Calculated properties

Q: What does RPBE on rescaled r2SCAN geometries give for a free-standing 0.19 nm thick (100) film of Rh [Fm-3m] (1 atomic layer, 300 K, current along [001]) (remark: not checked against measurements)?
A: The ballistic-limit G/W (chemical potential shift Δμ = -0.2 eV) is 7.66 G₀/nm, the ballistic-limit G/W (chemical potential shift Δμ = -0.1 eV) is 7.36 G₀/nm, the ballistic-limit G/W (chemical potential shift Δμ = +0.1 eV) is 6.70 G₀/nm and the ballistic-limit G/W (chemical potential shift Δμ = +0.2 eV) is 6.26 G₀/nm.

Task: estimate the DFT (r2SCAN) result for a free-standing 1.09 nm thick (110) film of cubic iridium [Fm-3m] (8 atomic layers, with 9.5 O atoms/nm² adsorbed in an ordered layer on the top face, 300 K, current along [001]) (remark: not checked against measurements).
Answer: ballistic-limit G/W (chemical potential shift Δμ = -0.2 eV) 12.5 G₀/nm, ballistic-limit G/W (chemical potential shift Δμ = -0.1 eV) 14.9 G₀/nm, ballistic-limit G/W (chemical potential shift Δμ = +0.1 eV) 13.7 G₀/nm and ballistic-limit G/W (chemical potential shift Δμ = +0.2 eV) 13.5 G₀/nm

Task: estimate the DFT (r2SCAN) result for a free-standing 0.72 nm thick (110) film of cubic scandium trialuminide [Pm-3m] (5 atomic layers, both faces Al-terminated, with 4.2 N atoms/nm² adsorbed in an ordered layer on the top face, 300 K, current along [001]) (remark: not checked against measurements).
Answer: width-normalized ballistic conductance 4.32 G₀/nm, ballistic conductance per unit area 0.464 ×10¹⁵ S/m², area-normalized ballistic conductance relative to bulk 0.798, fraction of bulk conductivity at the same constant scattering time 0.435 and G_bal/G_bal,clean along the same crystal direction 0.586

Task: estimate the RPBE on rescaled r2SCAN geometries result for a free-standing 0.93 nm thick (111) film of cubic nickel disilicide [Fm-3m] (9 atomic layers, both faces Si-terminated and cut 0.78 Å above the next Ni layer, 300 K, current along [10-1]) (remark: not checked against measurements).
Answer: ballistic-limit G/W (chemical potential shift Δμ = -0.2 eV) 5.27 G₀/nm, ballistic-limit G/W (chemical potential shift Δμ = -0.1 eV) 5.51 G₀/nm, ballistic-limit G/W (chemical potential shift Δμ = +0.1 eV) 9.69 G₀/nm and ballistic-limit G/W (chemical potential shift Δμ = +0.2 eV) 9.65 G₀/nm

Task: estimate the DFT (r2SCAN) result for a free-standing 0.67 nm thick (100) film of Mo3Si [Pm-3n] (5 atomic layers, both faces Mo/Si-terminated, 300 K, current along the less conductive in-plane <100> axis) (remark: not checked against measurements).
Answer: ballistic-limit G/W (chemical potential shift Δμ = -0.2 eV) 6.47 G₀/nm, ballistic-limit G/W (chemical potential shift Δμ = -0.1 eV) 6.76 G₀/nm, ballistic-limit G/W (chemical potential shift Δμ = +0.1 eV) 7.20 G₀/nm and ballistic-limit G/W (chemical potential shift Δμ = +0.2 eV) 7.78 G₀/nm

Q: What does RPBE on rescaled r2SCAN geometries give for a free-standing 0.22 nm thick (100) film of cubic cobalt monosilicide [P2_13] (4 atomic layers, both faces Co/Si-terminated and cut 0.87 Å above the next Co/Si layer, 300 K, current along the more conductive in-plane <100> axis) (remark: not checked against measurements; the relaxation wasn't fully converged; functionals differ widely on its moments)?
A: The ballistic-limit G/W (chemical potential shift Δμ = -0.2 eV) is 3.06 G₀/nm, the ballistic-limit G/W (chemical potential shift Δμ = -0.1 eV) is 2.43 G₀/nm, the ballistic-limit G/W (chemical potential shift Δμ = +0.1 eV) is 3.63 G₀/nm and the ballistic-limit G/W (chemical potential shift Δμ = +0.2 eV) is 3.14 G₀/nm.

Q: What does PBEsol + non-self-consistent spin-orbit coupling on rescaled r2SCAN geometries give for a free-standing 0.71 nm thick (111) film of Au [Fm-3m] (3 atomic layers, 300 K, current along [1-21]) (remark: not checked against measurements)?
A: The ballistic-limit G/W (chemical potential shift Δμ = -0.2 eV) is 7.84 G₀/nm, the ballistic-limit G/W (chemical potential shift Δμ = -0.1 eV) is 8.22 G₀/nm, the ballistic-limit G/W (chemical potential shift Δμ = +0.1 eV) is 8.50 G₀/nm and the ballistic-limit G/W (chemical potential shift Δμ = +0.2 eV) is 8.43 G₀/nm.

Task: estimate the RPBE on rescaled r2SCAN geometries result for a free-standing 1.24 nm thick (100) film of CoSi2 [Fm-3m] (9 atomic layers, both faces Si-terminated, with 7.1 N atoms/nm² adsorbed in an ordered layer on the top face, 300 K, current along [011]) (remark: not checked against measurements).
Answer: width-normalized ballistic conductance 8.77 G₀/nm, ballistic conductance per unit area 0.541 ×10¹⁵ S/m², area-normalized ballistic conductance relative to bulk 0.690, fraction of bulk conductivity at the same constant scattering time 0.585 and G_bal/G_bal,clean along the same crystal direction 0.634

Task: estimate the PBEsol + non-self-consistent spin-orbit coupling on rescaled r2SCAN geometries result for a free-standing 3.98 nm thick (110) film of cubic tantalum metal [Im-3m] (17 atomic layers, 300 K, current along [1-1-1]) (remark: not checked against measurements).
Answer: width-normalized ballistic conductance 72.7 G₀/nm, ballistic conductance per unit area 1.43 ×10¹⁵ S/m², area-normalized ballistic conductance relative to bulk 0.787 and fraction of bulk conductivity at the same constant scattering time 0.646

Task: estimate the DFT (r2SCAN) result for a free-standing 2.95 nm thick (110) film of cubic ruthenium monoaluminide [Pm-3m] (14 atomic layers, with 7.9 O atoms/nm² adsorbed in an ordered layer on the top face, 300 K, current along [001]) (remark: not checked against measurements; magnetic here, unlike the bulk, perhaps spuriously; functionals differ widely on its moments).
Answer: width-normalized ballistic conductance 43.2 G₀/nm, ballistic conductance per unit area 1.13 ×10¹⁵ S/m², area-normalized ballistic conductance relative to bulk 0.894, fraction of bulk conductivity at the same constant scattering time 0.725, percentage of ballistic conductance carried by majority-spin electrons 50 % and G_bal/G_bal,clean along the same crystal direction 0.961

Task: estimate the PBEsol on rescaled r2SCAN geometries result for a free-standing 0.67 nm thick (110) film of cubic molybdenum [Im-3m] (3 atomic layers, 300 K, current along [001]) (remark: not checked against measurements).
Answer: ballistic-limit G/W (chemical potential shift Δμ = -0.2 eV) 15.4 G₀/nm, ballistic-limit G/W (chemical potential shift Δμ = -0.1 eV) 14.0 G₀/nm, ballistic-limit G/W (chemical potential shift Δμ = +0.1 eV) 13.9 G₀/nm and ballistic-limit G/W (chemical potential shift Δμ = +0.2 eV) 14.8 G₀/nm

Q: What does DFT (r2SCAN) give for a free-standing 0.76 nm thick (10-10) film of hexagonal tantalum mononitride [P-6m2] (6 atomic layers, unlike faces with the top one Ta-terminated, 300 K, current along [1-210]) (remark: not checked against measurements)?
A: The ballistic-limit G/W (chemical potential shift Δμ = -0.2 eV) is 6.00 G₀/nm, the ballistic-limit G/W (chemical potential shift Δμ = -0.1 eV) is 6.08 G₀/nm, the ballistic-limit G/W (chemical potential shift Δμ = +0.1 eV) is 6.71 G₀/nm and the ballistic-limit G/W (chemical potential shift Δμ = +0.2 eV) is 7.52 G₀/nm.

Q: What does PBEsol on rescaled r2SCAN geometries give for a free-standing 1.75 nm thick (0001) film of hexagonal molybdenum monophosphide [P-6m2] (11 atomic layers, both faces P-terminated, 300 K, current along [1-100]) (remark: not checked against measurements)?
A: The width-normalized ballistic conductance is 11.9 G₀/nm, the ballistic conductance per unit area is 0.530 ×10¹⁵ S/m², the area-normalized ballistic conductance relative to bulk is 0.856 and the fraction of bulk conductivity at the same constant scattering time is 0.524.

Q: What does DFT (r2SCAN) give for a free-standing 0.25 nm thick (110) film of cubic copper [Fm-3m] (2 atomic layers, 300 K, current along [001]) (remark: not checked against measurements)?
A: The ballistic-limit G/W (chemical potential shift Δμ = -0.2 eV) is 4.03 G₀/nm, the ballistic-limit G/W (chemical potential shift Δμ = -0.1 eV) is 4.25 G₀/nm, the ballistic-limit G/W (chemical potential shift Δμ = +0.1 eV) is 4.58 G₀/nm and the ballistic-limit G/W (chemical potential shift Δμ = +0.2 eV) is 4.73 G₀/nm.

Q: What does RPBE on rescaled r2SCAN geometries give for a free-standing 0.91 nm thick (110) film of tetragonal tungsten silicide [I4/mmm] (4 atomic layers, 300 K, current along [1-1-1]) (remark: not checked against measurements)?
A: The ballistic-limit G/W (chemical potential shift Δμ = -0.2 eV) is 9.28 G₀/nm, the ballistic-limit G/W (chemical potential shift Δμ = -0.1 eV) is 8.02 G₀/nm, the ballistic-limit G/W (chemical potential shift Δμ = +0.1 eV) is 5.69 G₀/nm and the ballistic-limit G/W (chemical potential shift Δμ = +0.2 eV) is 5.54 G₀/nm.

Task: estimate the DFT (r2SCAN) result for a free-standing 0.57 nm thick (110) film of tetragonal copper dialuminide [I4/mcm] (5 atomic layers, both faces Al-terminated and cut 1.35 Å above the next Al layer, with 4.9 H atoms/nm² adsorbed in an ordered layer on the top face, 300 K, current along [001]) (remark: not checked against measurements).
Answer: ballistic-limit G/W (chemical potential shift Δμ = -0.2 eV) 3.54 G₀/nm, ballistic-limit G/W (chemical potential shift Δμ = -0.1 eV) 4.36 G₀/nm, ballistic-limit G/W (chemical potential shift Δμ = +0.1 eV) 4.70 G₀/nm and ballistic-limit G/W (chemical potential shift Δμ = +0.2 eV) 3.90 G₀/nm

Q: What does PBEsol on rescaled r2SCAN geometries give for a free-standing 0.87 nm thick (111) film of TiSi2 [Fddd] (with a the shortest axis and c the longest, 14 atomic layers, both faces Si-terminated and cut 0.28 Å above the next Si layer, 300 K, current along [10-1]) (remark: not checked against measurements; partly reconstructed from the ideal cut)?
A: The width-normalized ballistic conductance is 4.58 G₀/nm, the ballistic conductance per unit area is 0.410 ×10¹⁵ S/m², the area-normalized ballistic conductance relative to bulk is 0.701 and the fraction of bulk conductivity at the same constant scattering time is 0.379.

Task: estimate the RPBE on rescaled r2SCAN geometries result for a free-standing 0.5 nm thick (100) film of tetragonal niobium monophosphide [I4_1md] (3 atomic layers, 300 K, current along [010]) (remark: not checked against measurements; functionals differ widely on its moments).
Answer: width-normalized ballistic conductance 3.24 G₀/nm, ballistic conductance per unit area 0.497 ×10¹⁵ S/m², area-normalized ballistic conductance relative to bulk 8.01, fraction of bulk conductivity at the same constant scattering time 3.56 and percentage of ballistic conductance carried by majority-spin electrons 74 %

Task: estimate the RPBE on rescaled r2SCAN geometries result for a free-standing 1.21 nm thick (110) film of cubic nickel monoaluminide [Pm-3m] (6 atomic layers, with 8.6 H atoms/nm² adsorbed in an ordered layer on the top face, 300 K, current along [1-10]) (remark: not checked against measurements).
Answer: ballistic-limit G/W (chemical potential shift Δμ = -0.2 eV) 9.95 G₀/nm, ballistic-limit G/W (chemical potential shift Δμ = -0.1 eV) 10.6 G₀/nm, ballistic-limit G/W (chemical potential shift Δμ = +0.1 eV) 11.0 G₀/nm and ballistic-limit G/W (chemical potential shift Δμ = +0.2 eV) 11.2 G₀/nm

Q: What does PBEsol on rescaled r2SCAN geometries give for a free-standing 0.42 nm thick (110) film of cubic rhodium aluminide [Pm-3m] (2 atomic layers, 300 K, current along [1-10]) (remark: not checked against measurements)?
A: The width-normalized ballistic conductance is 5.63 G₀/nm, the ballistic conductance per unit area is 1.04 ×10¹⁵ S/m², the area-normalized ballistic conductance relative to bulk is 2.46 and the fraction of bulk conductivity at the same constant scattering time is 1.91.

Task: estimate the PBEsol on rescaled r2SCAN geometries result for a free-standing 0.78 nm thick (001) film of MoSi2 [I4/mmm] (6 atomic layers, both faces Si-terminated and cut 1.29 Å above the next Mo layer, with 9.7 H atoms/nm² adsorbed in an ordered layer on the top face, 300 K, current along [010]) (remark: not checked against measurements).
Answer: width-normalized ballistic conductance 7.48 G₀/nm, ballistic conductance per unit area 0.743 ×10¹⁵ S/m², area-normalized ballistic conductance relative to bulk 6.31 and fraction of bulk conductivity at the same constant scattering time 3.67

Q: What does PBEsol on rescaled r2SCAN geometries give for a free-standing 0.43 nm thick (111) film of cubic AlIr [Pm-3m] (5 atomic layers, both faces Al-terminated, 300 K, current along [1-21]) (remark: not checked against measurements)?
A: The width-normalized ballistic conductance is 4.31 G₀/nm, the ballistic conductance per unit area is 0.774 ×10¹⁵ S/m², the area-normalized ballistic conductance relative to bulk is 2.38 and the fraction of bulk conductivity at the same constant scattering time is 1.46.

Q: What does DFT (r2SCAN) give for a free-standing 0.59 nm thick (001) film of tetragonal niobium monoarsenide [I4_1md] (4 atomic layers, unlike faces with the top one Nb-terminated, with 8.3 Cl atoms/nm² adsorbed in an ordered layer on the top face, 300 K, current along the less conductive in-plane <100> axis) (remark: not checked against measurements)?
A: The width-normalized ballistic conductance is 2.17 G₀/nm, the ballistic conductance per unit area is 0.285 ×10¹⁵ S/m², the area-normalized ballistic conductance relative to bulk is 5.65 and the fraction of bulk conductivity at the same constant scattering time is 2.59.

Q: What does r2SCAN on rescaled PBEsol geometries give for a free-standing 0.64 nm thick (10-10) film of hexagonal cobalt metal [P6_3/mmc] (6 atomic layers, both faces Co-terminated and cut 0.71 Å above the next layer, 300 K, current along [1-210]) (remark: not checked against measurements)?
A: The width-normalized ballistic conductance is 10.7 G₀/nm, the ballistic conductance per unit area is 1.28 ×10¹⁵ S/m², the area-normalized ballistic conductance relative to bulk is 1.21, the fraction of bulk conductivity at the same constant scattering time is 1.20 and the percentage of ballistic conductance carried by majority-spin electrons is 47 %.